r2SCAN predicts that Ir-doped Σ9 (221)[1-10] symmetric tilt grain boundary in bcc Mo (solute coverage of one atom per 0.89 nm²) (remark: this method missed its lab check) has a minimum segregation energy over all sites, relative to a substitutional site in bulk Mo (negative if bound) of -1.71 eV.